DFT results

the gas-phase dissociative ionization e⁻ + Si(iPr)F2 → SiF2⁺ + iPr + 2 e⁻ | B2GP-PLYP-D3(BJ)//ωB97X-D3(BJ) (remark: not checked against measurements) | thermochemical threshold energy at 0 K 12.13 eV
initially bare Ru(0001), after adsorbing 1.3 Cl per nm², reaction HCl(g) → Cl(surface) + 1/2 H2(g), 0.76 nm² cell | r2SCAN+rVV10 (remark: this method missed its lab check) | mean reaction energy (from zero up to this coverage) -1.86 eV
silicon nitride [P6₃/m], β-Si₃N₄-type lattice, compressed along [2-1-10], other strains unconstrained | HSE06 on r2SCAN geometries (remark: not checked against measurements; the structure may change to another form before the highest stress; the functionals may not fail in the same way) | ideal compressive strength (estimated at r2SCAN's peak strain) 52.8 GPa
a-Ga₂O₃ containing one V_O, 180-atom supercell, sample 6, EF at the CBM, referenced to ½O₂ | r²SCAN (remark: a learned potential made the glass; not checked against measurements; corrected for the glass's own relaxation) | lowest formation energy plus long-range migration barrier (charge +2) 4.83 eV
hydroxylated α-Al2O3(0001), with 15.3 bridging OH per nm², band of the skeletal bend at Al bonded to six O (mixed with the Hf-O stretch of O bonded to two Al and Hf; Al-O stretch of O bonded to two Al and Hf; one mode per cell) at the reacting site after the step O-H* + HfCl4 → O-HfCl3* + HCl, 1.4 nm² cell | PBEsol (remark: not checked against measurements; the product may have lower forms) | infrared intensity (per cell, field normal to the surface) 100 km/mol
the gas-phase dissociative electron attachment e⁻ + SiMe(OEt) → SiMe⁻ + OEt | PBE0-D3(BJ)//ωB97X-D3(BJ) (remark: not checked against measurements; a structure keeps a stray imaginary mode) | thermochemical threshold energy at 0 K 3.55 eV
solute C₄H₆O₅ in liquid H2O, singlet, protonated at alcohol O and carboxyl O ×2; ligand, in any protonation state: L-malate | ωB97M-V/SMD//B3LYP-D4 with 12 explicit outer waters | mean total intrinsic atomic orbital charge on the outer waters 0.08 e
Si(100)-(2×1):H,OH with one of each on every dimer and all OH along the same edge of the row, C atom (in C2H4O2; bonded to 2 O and C, and to Si of the surface) of reacted acetic acid (inserted into a surface Si-Si bond), 0.85 nm⁻² coverage | r2SCAN ΔSCF on r2SCAN+rVV10 geometries (remark: not checked against measurements; other products may be lower) | core-level C 1s binding-energy shift (relative to C bonded to 2 O and C in gaseous AcOH) -3.54 eV | initial-state part of the C 1s shift (relative to C bonded to 2 O and C in gaseous AcOH) -0.47 eV | final-state (screening) part of the C 1s shift (relative to C bonded to 2 O and C in gaseous AcOH) -3.07 eV
zircon-type hafnium silicate, Pᵢ, μi = μi(pure element) for every species | rev-vdW-DF2 with HSE06 band edges (remark: a lower state may be missing; not checked against measurements) | formation energy with Fermi level in mid gap 6.60 eV | most stable charge with Fermi level in mid gap 1 e
gas-phase abstraction Ru(EtCp)(dmpd) + OH → Ru(cyclo[C(CH2CH2)CHCHCHCH])(dmpd) + H2O, dmpd: 2,4-dimethylpentadienyl | r2SCAN-D4//ωB97X-D3(BJ) (remark: the same calculation in ωB97M-V missed its lab check on transition metals' reaction enthalpies) | reaction enthalpy at 298 K -24.4 kJ/mol
short-circuited Cr(001)/PbTiO₃(001)/Cr(001) capacitor with a tetragonal P4mm film, 17-cation-layer film, PbO termination, bcc-Cr strained to the film lattice, abrupt monodomain model | r2SCAN+rVV10 (remark: not checked against measurements; carriers spilled into the film in r2SCAN+rVV10, so barriers and fields reflect a pinned band edge, not the interface) | out-of-plane polarization in the film's middle as a share of the bulk's 101 %
near-interfacial H_i defect in an a-HfO₂/a-InGa₃Zn₂O₈ stack, within amorphous InGa₃Zn₂O₈, 4.9 Å off interface 1, attached to 1 O in charge state q = +1, to 1 Ga and 1 Zn in charge state q = -1 | HSE06 (remark: one site in one model; one charge is only metastable; the glass itself may hold the carrier; its depth differs with its charge; this method missed its lab check) | transition level above valence band of amorphous InGa3Zn2O8 (+1/-1) 3.78 eV | transition level below conduction band of amorphous InGa3Zn2O8 (+1/-1) -0.92 eV | transition level above valence band of amorphous HfO2 (+1/-1) 3.37 eV | transition level below conduction band of amorphous HfO2 (+1/-1) 2.18 eV